Calculated properties

With DLPNO-CCSD(T)/CBS//B3LYP-D4 plus ωB97M-V/SMD solvation, we obtain for the reaction of SiF₃(OB(OH)₂) with H₂O in water to yield B(OH)₃ and SiF₃(OH) (1 molar in pure water, molecules treated as undissociated, explicit solvent omitted) (remark: checked against only a few measurements) a Δ_rG(25 °C) of -13.5 kJ/mol.
With LC-ωPBE-D3(BJ)/SMD//B3LYP-D4, we obtain for the aqueous-phase reaction of In(OH)₂(OIn(OH)₂(H₂O))(H₂O) with HF to give InF(OH)₂(H₂O) and In(OH)₃(H₂O) (1 molar in pure water, molecules treated as undissociated, explicit solvent omitted) (remark: checked against only a few measurements; the continuum hydrates HF too weakly) a Δ_rG(25 °C) of -12.0 kJ/mol.
Calculations on the aqueous reaction HF + SiF(NHSiH3)3 → SiF2(NHSiH3)2 + SiH3(NH2) (undissociated molecules at 1 mol/L in pure water, no explicit solvent) with r2SCAN-D4/SMD//B3LYP-D4 (remark: checked against only a few measurements; the continuum hydrates HF too weakly) yield a Δ_rG(25 °C) of -72.6 kJ/mol.
With PBE0-D3(BJ)/SMD//B3LYP-D4, we obtain for the aqueous reaction Si(OH)(NH2)2(NHSiH3) + H2SO4 → SiH3(NH2) + Si(OH)(NH2)2(OS(O)2(OH)) (undissociated molecules at 1 mol/L in pure water, no explicit solvent) (remark: checked against only a few measurements) a Δ_rG(25 °C) of -103.0 kJ/mol.
With PBE0-D3(BJ)/SMD//B3LYP-D4, we obtain for the reaction of HF with Ge(GeH₃)₃(SiH₂OH) in water to give SiH₂F(OH) and GeH(GeH₃)₃ (1 molar in pure water, molecules treated as undissociated, explicit solvent omitted) (remark: checked against only a few measurements; the continuum hydrates HF too weakly) a Δ_rG(25 °C) of -102.9 kJ/mol.
Calculations on the aqueous reaction CH3C(O)OOH + Si(SiH3)4 → CH3COOH + Si(SiH3)3(OSiH3) (undissociated molecules at 1 mol/L in pure water, no explicit solvent) with r2SCAN-D4/SMD//B3LYP-D4 (remark: checked against only a few measurements) yield a Δ_rG(25 °C) of -445.5 kJ/mol.
With PBE0-D3(BJ)/SMD//B3LYP-D4, we obtain for the aqueous reaction H3PO4 + SiH2(OSiH3)2 → P(O)(OH)2(OSiH2OSiH3) + SiH3(OH) (undissociated molecules at 1 mol/L in pure water, no explicit solvent) (remark: checked against only a few measurements) a Δ_rG(25 °C) of 11.1 kJ/mol.
With ωB97M-V/SMD//B3LYP-D4, we obtain for the reaction of HF with SiF(OH)₂(NHSiH₃) in water to give SiH₃(NH₂) and SiF₂(OH)₂ (1 molar in pure water, molecules treated as undissociated, explicit solvent omitted) (remark: checked against only a few measurements; the continuum hydrates HF too weakly) a Δ_rG(25 °C) of -64.5 kJ/mol and a Δ_rE (electronic) of -56.2 kJ/mol.
With r2SCAN-D4/SMD//B3LYP-D4, we obtain for the reaction of H₂O with SiCl₂(OH)₂ in water to give HCl and SiCl(OH)₃ (1 molar in pure water, molecules treated as undissociated, explicit solvent omitted) (remark: checked against only a few measurements) a Δ_rG(25 °C) of -17.0 kJ/mol.
Calculations on the aqueous reaction Cl2 + Si(OH)(SiH3)3 → SiCl(OH)(SiH3)2 + SiH3Cl (undissociated molecules at 1 mol/L in pure water, no explicit solvent) with DLPNO-CCSD(T)/CBS//B3LYP-D4 plus ωB97M-V/SMD solvation (remark: checked against only a few measurements) yield a Δ_rG(25 °C) of -374.9 kJ/mol.
Calculations on the reaction of H₂O₂ with SiHF₂(OH) in water to give H₂O and SiF₂(OH)₂ (1 molar in pure water, molecules treated as undissociated, explicit solvent omitted) with ωB97M-V/SMD//B3LYP-D4 (remark: checked against only a few measurements) yield a Δ_rG(25 °C) of -443.5 kJ/mol and a Δ_rE (electronic) of -459.8 kJ/mol.
With LC-ωPBE-D3(BJ)/SMD//B3LYP-D4, we obtain for the aqueous reaction H2O2 + Si2H6 → H2O + SiH3(OSiH3) (undissociated molecules at 1 mol/L in pure water, no explicit solvent) (remark: checked against only a few measurements) a Δ_rG(25 °C) of -490.9 kJ/mol.
With ωB97M-V/SMD//B3LYP-D4, we obtain for the reaction of SiHF₃ with H₂O₂ in water to give H₂O and SiF₃(OH) (1 molar in pure water, molecules treated as undissociated, explicit solvent omitted) (remark: checked against only a few measurements) a Δ_rG(25 °C) of -442.5 kJ/mol and a Δ_rE (electronic) of -458.6 kJ/mol.
With PBE0-D3(BJ)/SMD//B3LYP-D4, we obtain for the aqueous reaction HCl + Zr(OH)3(NH2) → NH3 + ZrCl(OH)3 (undissociated molecules at 1 mol/L in pure water, no explicit solvent) (remark: checked against only a few measurements) a Δ_rG(25 °C) of -105.8 kJ/mol.
With ωB97M-V/C-PCM//B3LYP-D4, we obtain for the reaction of CH₃C(O)OOH with SiH(GeH₃)(SiH₃)₂ in water to give CH₃COOH and Si(OH)(GeH₃)(SiH₃)₂ (1 molar in pure water, molecules treated as undissociated, explicit solvent omitted) (remark: checked against only a few measurements) a Δ_rG(25 °C) of -392.1 kJ/mol.
With DLPNO-CCSD(T)/CBS//B3LYP-D4 plus ωB97M-V/SMD solvation, we obtain for the reaction of HF with GeF₂(GeH₃)₂ in water to give GeF₃(GeH₃) and GeH₄ (1 molar in pure water, molecules treated as undissociated, explicit solvent omitted) (remark: checked against only a few measurements; the continuum hydrates HF too weakly) a Δ_rG(25 °C) of -35.2 kJ/mol.
Calculations on the aqueous reaction H2O2 + GeF3(GeH3) → H2O + GeF3(OGeH3) (undissociated molecules at 1 mol/L in pure water, no explicit solvent) with r2SCAN-D4/SMD//B3LYP-D4 (remark: checked against only a few measurements) yield a Δ_rG(25 °C) of -327.2 kJ/mol.
With ωB97M-V/SMD//B3LYP-D4, we obtain for the aqueous reaction H2O2 + Si(OH)3(SiH2OH) → H2O + Si(OH)3(OSiH2OH) (undissociated molecules at 1 mol/L in pure water, no explicit solvent) (remark: checked against only a few measurements) a Δ_rG(25 °C) of -582.5 kJ/mol and a Δ_rE (electronic) of -600.9 kJ/mol.
With LC-ωPBE-D3(BJ)/SMD//B3LYP-D4, we obtain for the reaction of HF with Si(OH)₂(OSiH₃)(CH₂CH₂CF₃) in water to give SiH₃(OH) and SiF(OH)₂(CH₂CH₂CF₃) (1 molar in pure water, molecules treated as undissociated, explicit solvent omitted) (remark: checked against only a few measurements; the continuum hydrates HF too weakly) a Δ_rG(25 °C) of -27.0 kJ/mol.
Calculations on the aqueous reaction HF + H13FSi9 (SMILES F[Si]12[SiH2][SiH]3[SiH2][SiH]([SiH2][SiH]1[SiH2]3)[SiH2]2) → H14F2Si9 (SMILES F[Si]1(F)[SiH2][SiH]2[SiH2][SiH]([SiH3])[SiH2][SiH]1[SiH2]2) (1 molar in pure water, molecules treated as undissociated, explicit solvent omitted) with r2SCAN-D4/SMD//B3LYP-D4 (remark: checked against only a few measurements; the continuum hydrates HF too weakly) yield a Δ_rG(25 °C) of -103.0 kJ/mol.
Calculations on the reaction of CH₃C(O)OOH with GeH₄ in water to give CH₃COOH and GeH₃(OH) (1 molar in pure water, molecules treated as undissociated, explicit solvent omitted) with ωB97M-V/SMD//B3LYP-D4 (remark: checked against only a few measurements) yield a Δ_rG(25 °C) of -359.3 kJ/mol and a Δ_rE (electronic) of -366.9 kJ/mol.
With r2SCAN-D4/SMD//B3LYP-D4, we obtain for the aqueous reaction HF + H15FSi10 (SMILES F[Si]12[SiH2][SiH]3[SiH2][SiH]([SiH2][SiH]([SiH2]3)[SiH2]1)[SiH2]2) → H16F2Si10 (SMILES F[Si]1(F)[SiH2][SiH]2[SiH2][SiH]([SiH3])[SiH2][SiH]([SiH2]2)[SiH2]1) (1 molar in pure water, molecules treated as undissociated, explicit solvent omitted) (remark: checked against only a few measurements; the continuum hydrates HF too weakly) a Δ_rG(25 °C) of -85.0 kJ/mol.
With LC-ωPBE-D3(BJ)/SMD//B3LYP-D4, we obtain for the reaction of Si(NH₂)(OSiH₃)₃ with H₂O in water to give Si(OH)(NH₂)(OSiH₃)₂ and SiH₃(OH) (1 molar in pure water, molecules treated as undissociated, explicit solvent omitted) (remark: checked against only a few measurements) a Δ_rG(25 °C) of 9.1 kJ/mol.
With DLPNO-CCSD(T)/CBS//B3LYP-D4 plus ωB97M-V/SMD solvation, we obtain for the reaction of Si(OH)₃(OP(O)(OH)₂) with HF in water to yield H₃PO₄ and SiF(OH)₃ (1 molar in pure water, molecules treated as undissociated, explicit solvent omitted) (remark: checked against only a few measurements; the continuum hydrates HF too weakly) a Δ_rG(25 °C) of -40.9 kJ/mol.